Formula; Case; Theory; Remark; Mode kinetic energy fraction on the defect B; Fraction of the mode's kinetic energy on one N atom 1.68 Å from the defect B atom; Fraction of the mode's kinetic energy on one N atom 1.66 Å from the defect B atom; Fraction of the mode's kinetic energy on one N atom 1.62 Å from the defect B atom; Vibration angle of the defect's B atom with respect to the c-axis [°]
GaN; B_Ga–Mn_Ga, charge 0, C1 symmetry, local vibrational mode: the 2nd highest of 9; r2SCAN meta-GGA; may lie within the host's longitudinal optical band; 0.36; 0.16; 0.08; 0.08; 77